{"compound": "half-Heusler ZrIrAs", "space_group": "F-43m", "method": "G0W0 from r2SCAN (with r2SCAN's spin-orbit coupling added)", "theoretical minimum direct band gap (G0W0+SOC) [eV]": 0.65, "theoretical minimum direct gap minus fundamental gap from G0W0 with spin-orbit coupling [eV]": 0.00}
{"compound": "PbBrF", "space_group": "P4/nmm", "method": "G0W0 from r2SCAN (with r2SCAN's spin-orbit coupling added)", "theoretical minimum direct band gap (G0W0+SOC) [eV]": 4.05, "theoretical minimum direct gap minus fundamental gap from G0W0 with spin-orbit coupling [eV]": 0.00}
{"compound": "rhombohedral Al4C3", "space_group": "R-3m", "method": "G0W0 from r2SCAN", "theoretical minimum direct band gap (G0W0+SOC) [eV]": 3.12, "theoretical minimum direct gap minus fundamental gap from G0W0 with spin-orbit coupling [eV]": 0.71}
{"compound": "Ga2SbS4", "space_group": "P4/nnc", "method": "G0W0 from r2SCAN (with r2SCAN's spin-orbit coupling added)", "theoretical minimum direct band gap (G0W0+SOC) [eV]": 3.22, "theoretical minimum direct gap minus fundamental gap from G0W0 with spin-orbit coupling [eV]": 0.08}
{"compound": "ZrSnO4", "space_group": "Cmmm", "method": "G0W0 from r2SCAN (with r2SCAN's spin-orbit coupling added)", "theoretical minimum direct band gap (G0W0+SOC) [eV]": 4.37, "theoretical minimum direct gap minus fundamental gap from G0W0 with spin-orbit coupling [eV]": 0.00}
{"compound": "ZrLu₂O₅", "space_group": "#63", "method": "G0W0 from r2SCAN (with r2SCAN's spin-orbit coupling added)", "theoretical minimum direct band gap (G0W0+SOC) [eV]": 6.30, "theoretical minimum direct gap minus fundamental gap from G0W0 with spin-orbit coupling [eV]": 0.20}
{"compound": "ordered In₀.₅Al₀.₅Sb", "space_group": "#115", "method": "G0W0 from r2SCAN (with r2SCAN's spin-orbit coupling added)", "theoretical minimum direct band gap (G0W0+SOC) [eV]": 1.17, "theoretical minimum direct gap minus fundamental gap from G0W0 with spin-orbit coupling [eV]": 0.00}
{"compound": "Cd2ZnSe3", "space_group": "Imm2", "method": "G0W0 from r2SCAN (with r2SCAN's spin-orbit coupling added)", "theoretical minimum direct band gap (G0W0+SOC) [eV]": 1.77, "theoretical minimum direct gap minus fundamental gap from G0W0 with spin-orbit coupling [eV]": 0.00}
{"compound": "Ga2SbAs", "space_group": "I-42d", "method": "G0W0 from r2SCAN (with r2SCAN's spin-orbit coupling added)", "theoretical minimum direct band gap (G0W0+SOC) [eV]": 0.93, "theoretical minimum direct gap minus fundamental gap from G0W0 with spin-orbit coupling [eV]": 0.00}
{"compound": "ZnMgTeSe", "space_group": "#160", "method": "G0W0 from r2SCAN (with r2SCAN's spin-orbit coupling added)", "theoretical minimum direct band gap (G0W0+SOC) [eV]": 2.77, "theoretical minimum direct gap minus fundamental gap from G0W0 with spin-orbit coupling [eV]": 0.00}
{"compound": "Ga₄GeSb₂Se", "space_group": "#82", "method": "G0W0 from r2SCAN (with r2SCAN's spin-orbit coupling added)", "theoretical minimum direct band gap (G0W0+SOC) [eV]": 0.64, "theoretical minimum direct gap minus fundamental gap from G0W0 with spin-orbit coupling [eV]": 0.00}
{"compound": "orthorhombic silicon diselenide", "method": "G0W0 from r2SCAN (with r2SCAN's spin-orbit coupling added)", "theoretical minimum direct band gap (G0W0+SOC) [eV]": 3.73, "theoretical minimum direct gap minus fundamental gap from G0W0 with spin-orbit coupling [eV]": 0.23}
{"compound": "AgPN₂", "space_group": "#122", "method": "G0W0 from r2SCAN (with r2SCAN's spin-orbit coupling added)", "theoretical minimum direct band gap (G0W0+SOC) [eV]": 4.15, "theoretical minimum direct gap minus fundamental gap from G0W0 with spin-orbit coupling [eV]": 0.74}
{"compound": "ZnInAsTe", "space_group": "R3m", "method": "G0W0 from r2SCAN (with r2SCAN's spin-orbit coupling added)", "theoretical minimum direct band gap (G0W0+SOC) [eV]": 0.86, "theoretical minimum direct gap minus fundamental gap from G0W0 with spin-orbit coupling [eV]": 0.00}
{"compound": "Al₂YN₃", "space_group": "#36", "method": "G0W0 from r2SCAN (with r2SCAN's spin-orbit coupling added)", "theoretical minimum direct band gap (G0W0+SOC) [eV]": 4.06, "theoretical minimum direct gap minus fundamental gap from G0W0 with spin-orbit coupling [eV]": 0.13}
{"compound": "ordered MgSe₀.₅S₀.₅", "space_group": "#166", "method": "G0W0 from r2SCAN (with r2SCAN's spin-orbit coupling added)", "theoretical minimum direct band gap (G0W0+SOC) [eV]": 4.53, "theoretical minimum direct gap minus fundamental gap from G0W0 with spin-orbit coupling [eV]": 0.77}
{"compound": "spinel Y2CdSe4", "space_group": "Fd-3m", "method": "G0W0 from r2SCAN (with r2SCAN's spin-orbit coupling added)", "theoretical minimum direct band gap (G0W0+SOC) [eV]": 1.89, "theoretical minimum direct gap minus fundamental gap from G0W0 with spin-orbit coupling [eV]": 0.00}
{"compound": "Ca₂P₂Se₆", "space_group": "#14", "method": "G0W0 from r2SCAN (with r2SCAN's spin-orbit coupling added)", "theoretical minimum direct band gap (G0W0+SOC) [eV]": 3.73, "theoretical minimum direct gap minus fundamental gap from G0W0 with spin-orbit coupling [eV]": 0.03}
{"compound": "AlIn₂N₃", "space_group": "#36", "method": "G0W0 from r2SCAN (with r2SCAN's spin-orbit coupling added)", "theoretical minimum direct band gap (G0W0+SOC) [eV]": 2.20, "theoretical minimum direct gap minus fundamental gap from G0W0 with spin-orbit coupling [eV]": 0.00}
{"compound": "Cd4ZnSe5", "space_group": "R3m", "method": "G0W0 from r2SCAN (with r2SCAN's spin-orbit coupling added)", "theoretical minimum direct band gap (G0W0+SOC) [eV]": 1.67, "theoretical minimum direct gap minus fundamental gap from G0W0 with spin-orbit coupling [eV]": 0.00}
{"compound": "BiNb2O6F", "space_group": "Imma", "method": "G0W0 from r2SCAN (with r2SCAN's spin-orbit coupling added)", "theoretical minimum direct band gap (G0W0+SOC) [eV]": 3.16, "theoretical minimum direct gap minus fundamental gap from G0W0 with spin-orbit coupling [eV]": 0.03}
{"compound": "Zn2Si2As3P", "space_group": "C2", "method": "G0W0 from r2SCAN (with r2SCAN's spin-orbit coupling added)", "theoretical minimum direct band gap (G0W0+SOC) [eV]": 1.90, "theoretical minimum direct gap minus fundamental gap from G0W0 with spin-orbit coupling [eV]": 0.00}
{"compound": "ordered InAs₀.₂₅P₀.₇₅", "space_group": "#38", "method": "G0W0 from r2SCAN (with r2SCAN's spin-orbit coupling added)", "theoretical minimum direct band gap (G0W0+SOC) [eV]": 1.07, "theoretical minimum direct gap minus fundamental gap from G0W0 with spin-orbit coupling [eV]": 0.00}
{"compound": "Zn₂Si₃O₈", "space_group": "#212", "method": "G0W0 from r2SCAN (with r2SCAN's spin-orbit coupling added)", "theoretical minimum direct band gap (G0W0+SOC) [eV]": 7.38, "theoretical minimum direct gap minus fundamental gap from G0W0 with spin-orbit coupling [eV]": 0.10}
{"compound": "RuMo2Se4", "space_group": "P-1", "method": "G0W0 from r2SCAN (with r2SCAN's spin-orbit coupling added)", "theoretical minimum direct band gap (G0W0+SOC) [eV]": 0.93, "theoretical minimum direct gap minus fundamental gap from G0W0 with spin-orbit coupling [eV]": 0.00}
{"compound": "Cd₃Se₂S", "space_group": "#9", "method": "G0W0 from r2SCAN (with r2SCAN's spin-orbit coupling added)", "theoretical minimum direct band gap (G0W0+SOC) [eV]": 1.81, "theoretical minimum direct gap minus fundamental gap from G0W0 with spin-orbit coupling [eV]": 0.00}
{"compound": "orthorhombic bismuth metasilicate", "space_group": "#36", "method": "G0W0 from r2SCAN (with r2SCAN's spin-orbit coupling added)", "theoretical minimum direct band gap (G0W0+SOC) [eV]": 4.22, "theoretical minimum direct gap minus fundamental gap from G0W0 with spin-orbit coupling [eV]": 0.05}
{"compound": "Bi₂Mg₂Ca", "space_group": "#164", "method": "G0W0 from r2SCAN (with r2SCAN's spin-orbit coupling added)", "theoretical minimum direct band gap (G0W0+SOC) [eV]": 0.96, "theoretical minimum direct gap minus fundamental gap from G0W0 with spin-orbit coupling [eV]": 0.00}
{"compound": "HfTlRbSe₃", "space_group": "#11", "method": "G0W0 from r2SCAN (with r2SCAN's spin-orbit coupling added)", "theoretical minimum direct band gap (G0W0+SOC) [eV]": 2.07, "theoretical minimum direct gap minus fundamental gap from G0W0 with spin-orbit coupling [eV]": 0.00}
{"compound": "ordered GeSe₀.₇₅S₀.₂₅", "space_group": "#31", "method": "G0W0 from r2SCAN (with r2SCAN's spin-orbit coupling added)", "theoretical minimum direct band gap (G0W0+SOC) [eV]": 1.11, "theoretical minimum direct gap minus fundamental gap from G0W0 with spin-orbit coupling [eV]": 0.02}
{"compound": "LaRbS₂", "space_group": "#166", "method": "G0W0 from r2SCAN (with r2SCAN's spin-orbit coupling added)", "theoretical minimum direct band gap (G0W0+SOC) [eV]": 4.35, "theoretical minimum direct gap minus fundamental gap from G0W0 with spin-orbit coupling [eV]": 0.27}
{"compound": "ZnSr₂S₃", "space_group": "#62", "method": "G0W0 from r2SCAN (with r2SCAN's spin-orbit coupling added)", "theoretical minimum direct band gap (G0W0+SOC) [eV]": 4.08, "theoretical minimum direct gap minus fundamental gap from G0W0 with spin-orbit coupling [eV]": 0.00}